Calculated properties

We ran r2SCAN ΔSCF on r2SCAN+rVV10 geometries on a C atom (in C5O5W; bonded to O and W; one of 5 alike) of reacted W(CO)6 (split into C5O5W (on Ge) and CO (on Ge)) on clean Ge(100)-p(2×2) surface with asymmetric dimers (surface coverage 0.78 nm⁻²) (remark: its lab check passed, but had no case like this; other products may be lower; less sure, as electrons probably drifted into a level that the hole pulls down) and found that its EB(C 1s) (adsorbate-free surface E_vac = 0, calibrated to one experimental line) is 291.08 eV.

We ran HSE06 on r2SCAN+rVV10 geometries on wurtzite GaN with Li on 8.33% of the cation sites and Zr on 16.7% of the cation sites (stress-free, one quasi-random Ga36Zr8Li4N48 cell, lowest unconstrained path found for polarization reversal in 48 formula units) and found that its calculated energy band gap (at the transition state) is 2.4 eV.

We ran r2SCAN on r2SCAN+rVV10 geometries on a surface O atom (bonded to H and Zn, and to In of the adsorbate; donating an H bond to O; 0.5 Å above the adsorbate-free surface's top heavy atom) beside the adsorbed product of the step O-InMe(dmp)* + H2O → O-In(OH)(dmp)* + CH4 (earlier: InMe2(dmp) binds at O-H and loses Me as CH4; dmp = 3-dimethylaminopropyl) on hydroxylated (0001) surface of wurtzite ZnO with 5.6 bridging OH groups per nm² (surface coverage 0.92 nm⁻²) (remark: the slab has an unscreened polarization field; the product may have lower forms) and found that its ground-state Bader charge of O is -1.34 e and its final-state partial charge on O from Bader analysis, including the charge of the core hole is -0.91 e.

When Sb_5 on Ru(0001)-(2×2)-O (0.25 ML, hcp sites) (lowest-energy 2D structure, lying flat) is calculated with r2SCAN+rVV10 (remark: the slab's magnetism may be an artefact), the minimum Sb–Sb distance within the cluster is 2.94 angstrom, the shortest interatomic distance to Ru in the surface is 2.57 angstrom, the net Bader charge of the cluster is 1.48 e, the net Hirshfeld spin moment of the cluster is 0.0 Bohr magnetons and the energy to detach the cluster from the support with its shape held frozen (positive if bound) is 12.92 eV.